DFT results

When Ba4Sb2Te (Pbam) is calculated with HSE06, the computed min. direct gap is 0.66 eV and the computed fundamental gap including spin–orbit effects is 0.56 eV.